Simulation summary

Compound & Space group & System & Theory & q_max (stable charge states) [e] & Lowest stable defect charge state [e] \\
\hline
rhombohedral TiBaO₃ & R3m, no. 160 & Na_Ti & r2SCAN with HSE06 band edges & 0.00 & -3 \\